DFT results

When boron-site carbon paired with boron-site carbon in BN in F-43m (charge +1, spin 1/2, about Cs symmetry, nucleus: B with 4 N at 1.55 to 1.60 Å, 2.56 Å from the atom with the most spin, mean of 2 alike) is calculated with DFT-HSE06 (remark: in a test radical the isotropic part was over 25% off the all-electron value), the a_iso(¹¹B) is 5.39 MHz and the ¹¹B anisotropic hyperfine constant b (A∥ = a + 2b) is 1.23 MHz.